First-principles data

At the rev-vdW-DF2 level, the reaction BI3* → BI2* + I* on Cu(111) shows a B-I separation at the saddle point for the dissociating bond of 2.58 Å, an absolute value of the transition-state imaginary frequency, frozen slab of 29 cm⁻¹, a Bader charge on the adsorbate in the transition state (net) of -0.41 e and a ΔZPE‡ (forward) of -0.01 eV.